- Mg₅CaP₄ (P-3m1), biaxial ε∥ = +1.6%, (0001) plane: DFT-PBEsol average volume per atom 21 Å^3/atom